Computed values

TaAs [I4_1md], free-standing wire, 1.86 nm across and running along [100],, Ta27As27 per period, 54 atoms in total
functional: RPBE on rescaled r2SCAN geometries
remark: this method missed its lab check on elements' work functions; partly reconstructed from the ideal cut
work function: 4.05 eV

vapor-phase ligand metathesis of SiHCl3 with Ga(CH3)3 giving SiCl3CH3 and GaH(CH3)2
functional: PW6B95-D3(BJ)//ωB97X-D3(BJ)
remark: not checked against measurements
ΔH_rxn at 298 K: -29.6 kJ/mol

CH3OH(a) → CH2OH(a) + H(a) on Rh(111) precovered with 1.3 hexafluoroacetylacetonato ligands/nm², 1.57 nm² cell, hfac: hexafluoroacetylacetonate
functional: harmonic transition-state theory on RPBE//rev-vdW-DF2
log10 of the forward rate coefficient in s⁻¹ at 200 °C: 3.9
log10 of the forward rate coefficient in s⁻¹ at 300 °C: 5.5
log10 of the forward rate coefficient in s⁻¹ at 400 °C: 6.5
log10 k_b (s⁻¹ per site, unit coverages) at 300 °C: 7.1

amorphous Ga-Zn oxide (Ga:Zn = 1:5), O atom (bonded to 1 Ga and 3 Zn; 2.75 Å from the defect) at an O vacancy holding one H (charge +1; as H on metal; the missing O was bonded to 2 Ga and 1 Zn; nearest metals Ga at 1.7 Å, Zn at 2.0 Å, Ga at 2.9 Å, Zn at 3.1 Å and Ga at 3.4 Å)
functional: r2SCAN
remark: not checked against measurements; a learned potential made the glass; without the cell's charged background, about 0.2 eV higher per unit of positive charge; with the core hole its sign may differ
O 1s binding energy shift without final-state effects, relative to the O average in the defect-free film: 0.59 eV
O 1s binding energy shift in the initial-state approximation, relative to the same atom without the defect: 0.17 eV

In-Ga-Zn oxide (amorphous, 10:1:1 metal atomic ratio), O atom (bonded to 4 In at 2.14 to 2.19 Å), pristine structure from quench run 5
functional: LAK on r2SCAN geometries
remark: such values missed their lab check; a learned potential made the glass
C_Q(¹⁷O): 2.50 MHz

In-Ga-Zn oxide (amorphous, 1:1:4 metal atomic ratio), O atom (bonded to 1 Ga and 3 Zn; 3.86 Å from the defect) at an O vacancy holding two H (charge +2; as one H on metal and a hydroxyl; the missing O was bonded to 1 In, 1 Ga and 2 Zn; nearest metals Ga at 1.9 Å, Zn at 2.0 Å, In at 2.6 Å, Ga at 3.3 Å and Zn at 3.5 Å)
functional: LAK on r2SCAN geometries
remark: such values missed their lab check; a learned potential made the glass; the structure isn't a minimum in HSE06; the sign means little, as η is near 1
C_Q(¹⁷O): 1.36 MHz

bixbyite In2O3 [Ia-3], N on O's site next to interstitial H, net spin 1 μB at charge +3 and 0 μB at charge +2, in a metastable form at charge +3
functional: HISS
remark: it has rearranged away from the named sites; one charge is never the lowest (negative U); the pair isn't bound at some charges; one vibration describes it poorly; such values missed their lab check
Huang–Rhys factor S for relaxation in charge state +3 from the geometry of charge state +2: 56
effective phonon frequency ħΩ for charge state +3 in the +3/+2 configuration coordinate diagram: 22 meV
Huang–Rhys factor S for relaxation in charge state +2 from the geometry of charge state +3: 50
effective phonon frequency ħΩ for charge state +2 in the +3/+2 configuration coordinate diagram: 28 meV
FWHM at 0 K of the luminescence from electron capture by a centre of charge +3: 0.47 eV

Si2Cl6 on the Si-terminated IrSi(011) surface (axes b < a < c) with a precoverage of 7.6 Si per nm², 1.57 nm² of surface per periodic cell
functional: rev-vdW-DF2
longest intra-adsorbate Cl-Si bond length: 2.06 Å
d_Si–Si of the adsorbed species: 2.37 Å

zero-bias MIM junction of FE ZrO2(111) (Pca2_1) with Ru(0001) on both sides, 6 cation planes thick, hcp Ru strained to fit the film, abrupt single-domain model, polarization counted from cubic fluorite, with 1/2 O added and 1/2 H added for each outermost cation at its top interface
functional: r2SCAN+rVV10
remark: not checked against measurements
Δ[(φ_n,top + φ_n,bottom)/2] between polarization states (up − down): 0.07 eV
energy asymmetry between the polar states, E(P_up) − E(P_down): -0.49 J/m^2
first-order offset voltage applied to the top electrode to make P_up and P_down equally stable: 0.67 V

quartz (SiO2) [P3_221], Li at an interstitial site next to a Sn-on-Si substitution (Li_{i}–Sn_{Si}), charge 0, spin 1/2, about C1 symmetry, nucleus: O with 2 Si at 1.61 Å, 3.24 Å from the atom with the most spin
functional: r2SCAN on HSE06 geometries
quadrupolar coupling constant χ of oxygen-17: -5.29 MHz
Voronoi atomic spin population ρ: 0.056 electrons

MgO [Fm-3m], Ga on Mg's site next to Ga on Mg's site, in its lowest form at each charge
functional: HSE06
remark: the pair may not be bound; not checked against measurements
(0/2-) transition level above the valence band: 5.95 eV
pressure coefficient of the (0/-2) transition level relative to the valence band maximum: 54 meV/GPa
d[E_C − ε(0/-2)]/dP: 10 meV/GPa

the product complex of the gas-phase ligand exchange Nb(N(CH3)2)5 + Al(CH3)3 → Nb(N(CH3)2)4(CH3) + Al(N(CH3)2)(CH3)2, singlet
functional: PW6B95-D3(BJ)//ωB97X-D3(BJ)
remark: not checked against measurements
enthalpy at 298 K with respect to the infinitely separated reactants: -90.0 kJ/mol

Ru(10-10) with a terrace Cl coverage of 1.1 nm⁻², etch step *RuO2Cl + *Cl → RuO2Cl2(g) (the Ru is an adatom, and takes Cl from the terrace), simulation cell with a 0.92 nm² cross-section parallel to the surface
functional: r2SCAN+rVV10
remark: r2SCAN+rVV10's magnetism here may be an artefact
ZPE(TS) − ZPE(IS): -0.01 eV
zero-point energy correction to the reaction energy, products separated: 0.00 eV

amorphous Ga-Zn mixed oxide with a molar Ga-to-Zn ratio of 2:1, Ga atom (with a share of the trapped electrons; neighbours O at 1.83, 1.86 and 1.91 Å; nearest metal Ga at 2.63 Å; 1.59 Å from the defect) at an O vacancy (charge 0; the missing O was bonded to 3 Ga; nearest metals Ga at 1.4 Å, Ga at 1.6 Å, Ga at 2.0 Å, Zn at 3.4 Å and Ga at 3.5 Å)
functional: LAK ΔSCF on r2SCAN geometries
remark: not checked against measurements; a learned potential made the glass
ΔBE(Ga 2p) relative to the Ga mean in the defect-free film: -0.54 eV

the aqueous oxidation of the Si-H bond of Si(SiH3)(OH)2-H (a cluster model of silicon) by H2O2 with HF, 3 further explicit waters, etchant at 1 mol/L, its parts already together, multistep oxidation
functional: ωB97M-V/SMD//B3LYP-D4
remark: this method missed its lab check; probably too high, as this functional overestimates saddles with a long O-O bond
gas-phase electronic energy term in the Gibbs free energy barrier ΔG‡ at 25 °C: 30.4 kJ/mol
continuum solvation correction ΔΔG_solv to the free-energy barrier at 25 °C: 33.0 kJ/mol
zero-point energy contribution to the Gibbs free energy of activation at 25 °C: -1.7 kJ/mol
thermal enthalpy correction to ΔG‡ (excluding ZPE) at 25 °C: -2.7 kJ/mol
activation entropy term −TΔS‡ at 25 °C: 56.7 kJ/mol

transition state of the gas-phase abstraction Co(Me-amd)2 + CH3 → Co(CH3NC(CH2)NCH3)(Me-amd) + CH4, quintet path; Me-amd: N,N'-dimethylacetamidinate
functional: ωB97X-D3(BJ)
r(C–H) for the bond being broken: 1.31 Å
Mayer bond order (MBO) of the C–H bond being broken: 0.55
bond-forming C···H distance: 1.39 Å
MBO(C···H) for the bond being formed: 0.51

polar orthorhombic HfO2 doped with 3.12% Mg (cation-site basis) with both compensating (1.56%) and uncompensated (1.56%) vacancies on the O sites, no applied stress, Hf31MgO62 quasirandom supercell (one configuration), homogeneous reversal via polar-spacer layer interchange
functional: r2SCAN
remark: not checked against measurements
ΔE between final and initial polarization states, E_final − E_initial, with dopants kept on their original sites: 24.9 meV per formula unit
P_sp (half the switching charge along c): 49.1 μC/cm²

amorphous In-Zn mixed oxide with a molar In-to-Zn ratio of 1:2, O atom (bonded to 2 In and 2 Zn; 3.66 Å from the defect) at an O vacancy with one H 2.9 Å away (charge -1; as H on metal; the missing O was bonded to 1 In and 3 Zn; the metals nearest to the vacant site are Zn at 1.5 Å, Zn at 1.6 Å, Zn at 1.9 Å, In at 2.7 Å and In at 2.9 Å)
functional: r2SCAN
remark: not checked against measurements; a learned potential made the glass; metals trap two of the electrons, and in HSE06 such forms are almost never as stable as charge +1; without the cell's charged background, about 0.2 eV higher per unit of positive charge; with the core hole its sign may differ
O 1s binding energy shift without final-state effects, relative to the O average in the defect-free film: 0.26 eV
O 1s binding energy shift in the initial-state approximation, relative to the same atom without the defect: 0.08 eV

Al(111) (clean surface), ordered monolayer of the phosphonic acid C6H7O3P (R-PO(OH)2 → RPO3H* + ½ H2, R = phenyl)
functional: rev-vdW-DF2
remark: not checked against measurements; a thicker slab binds a little more weakly; a small difference, which magnifies errors
ΔE per added molecule (3.63 → 4.15 molecules/nm², ΔE < 0 favorable): -2.5 eV
ΔE per added molecule (4.15 → 4.84 molecules/nm², ΔE < 0 favorable): -2.7 eV

bare AlN(10-10), C atom (in C6H18N3Ti; bonded to 3 H and N; C-N 1.47 Å; one of 5 alike) of the adsorbed product of the step Ti(NMe2)4 → Ti(NMe2)3* + NMe2*, coverage 1.08 per nm²
functional: r2SCAN+rVV10
remark: the product may have lower forms
shortest C–H bond: 1.09 Å
longest C–H bond length: 1.10 Å
height relative to the topmost heavy atom of the surface before adsorption: 2.5 Å

O2 on an otherwise clean Cu(110) surface, molecular adsorption, coverage 0.93 nm⁻²
functional: r2SCAN+rVV10
remark: at best metastable, as a reacted form is lower in r2SCAN+rVV10
slab deformation energy: 0.18 eV
E_def(adsorbate): 2.18 eV
E_int between the deformed adsorbate and surface: -4.28 eV
nonlocal vdW term of the adsorption energy: -0.17 eV
zero-point energy change upon adsorption (ΔZPE): 0.02 eV
highest harmonic vibrational frequency of the adsorbate: 463 cm^-1

monoclinic HfO2 [P2_1/c], vacant O site next to an Al-on-Hf substitution (Va_{O}–Al_{Hf}), at the O site with 3 Hf neighbors (average distance 2.08 Å), spin moment 1 μB in the 0 charge state and 0 μB in the -1 charge state, with the -1 charge state in a metastable structure
functional: HISS
remark: such values missed their lab check
vertical absorption energy for exciting an electron from the defect at charge -1 to the conduction band: 2.13 eV

reaction RuCp2* → Ru(Cp)* + (Cp)* on Al-terminated RuAl(100) precovered with 5.0 C2H5 per nm², 1.61 nm² of surface per periodic cell
functional: harmonic transition-state theory on RPBE//rev-vdW-DF2
remark: a lower path may have been missed; DFT didn't follow the whole path; may be too fast, as any rise to the separated fragments isn't counted; the reactant is unbound in this method, so this means little
log10 of the forward rate coefficient in s⁻¹ at 200 °C: -35.2
log10 of the forward rate coefficient in s⁻¹ at 300 °C: -27.1
log10 of the forward rate coefficient in s⁻¹ at 400 °C: -21.3

splitting of surface-bound SiH2F2 into surface-bound SiH2F and one fluorine adatom on the nickel/silicon-terminated (010) face of NiSi (b the shortest axis, c the longest)
functional: RPBE//rev-vdW-DF2
remark: not checked against measurements; a bond is so stretched that an adsorbate may be little more than its pieces
reaction energy E_rxn, non-interacting separate adsorbates: -0.37 eV

the gas-phase silylation MoOF4 + SiHCl3 → MoO(SiCl3)F3 + HF
functional: ωB97X-D3(BJ)
newly formed Mo–Si bond distance in product 1: 2.54 Å
Mo–Si Mayer bond order in the first product (new bond): 0.88
Hirshfeld charge of Mo in the first product: 0.92 e
newly formed H–F bond distance in product 2: 0.93 Å
Mayer's bond order for the new hydrogen-fluorine bond in the second-listed product: 0.97

In-Ga-Zn oxide (amorphous, 1:3:6 metal atomic ratio), O atom (bonded to 2 Ga and 2 Zn; 3.36 Å from the defect) at an O vacancy (charge +2; the missing O was bonded to 1 Ga and 3 Zn; nearest metals Zn at 2.0 Å, Zn at 2.0 Å, Ga at 2.2 Å, Zn at 2.8 Å and Ga at 3.0 Å)
functional: r2SCAN
remark: not checked against measurements; a learned potential made the glass; includes a lasting rearrangement of the glass; without the cell's charged background, about 0.2 eV higher per unit of positive charge; with the core hole its sign may differ
O 1s binding energy shift without final-state effects, relative to the O average in the defect-free film: 0.85 eV
O 1s binding energy shift in the initial-state approximation, relative to the same atom without the defect: 0.01 eV

niobium-doped GeO2 in the rutile (P42/mnm) structure (Nb on 6.25% of Ge sites, 2.2×10²¹ Nb atoms per cm³), periodically repeated neutral dopants, lattice constants fixed at the undoped r2SCAN values, no SOC
functional: LAK on r2SCAN geometries
remark: not checked against measurements; other states lie between the host-like edges
calculated dopant-induced band-gap change ΔE_g between host-derived band edges: 0.335 eV

an O vacancy with added NH near the interface of amorphous SiO2 on amorphous InGaZnO4, 3.3 Å into the amorphous InGaZnO4 from interface 1
functional: TASK
remark: one site in one model; the glass itself may hold the carrier; the passivant doesn't stay bonded at the defect; includes a wider rearrangement of the stack; an unsure charge correction; its depth differs with its charge; the same calculation in HSE06 missed its lab check
defect level (+6/+4) above E_V of a-InGaZnO4: 0.09 eV
defect level (+4/+2) above E_V of a-InGaZnO4: 0.80 eV

a-SiOCN (11 at.% H, Si40O40N18C10H14 supercell), reaction Si-C + HBr → Si-Br + H-C of one molecule with one Si-C bond, one typical site, d(Si–C) = 1.86 Å, ∠Si–C–X = 109°, 110° and 112° to this bond, attacked Si coordination 2 O + 1 N + 1 C, leaving C coordination 2 H + 2 Si
functional: r2SCAN on r2SCAN+rVV10 geometries
remark: barely checked against measurements; the glass is a bond-switching model; probably about 0.2 eV too low, to judge by coupled cluster on molecules; the highest of 2 saddles; a higher saddle may lie on the way
transition-state energy relative to the gas-phase molecule and pristine glass: 1.78 eV
transition-state energy above the molecule's lowest state beside the bond: 2.06 eV

TiSi2 [Fddd], Ir on Si's site
functional: optB86b-vdW on r2SCAN geometries
remark: not checked against measurements
dissolution energy of Ir with elemental bulk Ir and Si as reference states: 0.93 eV

H-passivated Si(100)-2×1 surface made up of H–Si–Si–H dimers, band of the skeletal bend at Mo bonded to three N and Si (mixed with the motion of the slab's own bonds; the lower in wavenumber of 2 such; one mode per cell) at the reacting site after the step Si-H* + Mo(NtBu)2(NMe2)2 → Si-Mo(NtBu)2(NMe2)* + HNMe2, cell covering 1.2 square nanometres
functional: r2SCAN+rVV10
remark: not checked against measurements; the product may have lower forms; less sure, as it couples to atoms that were held
absolute IR intensity A per cell (E-field perpendicular to the surface): 0.0 km/mol

β-Si3N4(0001) with surface densities of 6.0 nm⁻² for NH2 and 6.0 nm⁻² for NH, band of the symmetric N-H stretch of weakly hydrogen-bonded NH2 bonded to Si (one mode per cell) at the reacting site after the step N-H* + N-HfCl3* → (N)2HfCl2* + HCl (earlier: HfCl4 binds at N-H and loses Cl as HCl), cell covering 1.5 square nanometres
functional: r2SCAN+rVV10
remark: not checked against measurements; the product may have lower forms
absolute IR intensity A per cell (E-field perpendicular to the surface): 1.8 km/mol